DFT results

Compound, Functional, Formation energy [eV per atom]
NZP-type PbZr4(PO4)6, r2SCAN meta-GGA, -2.89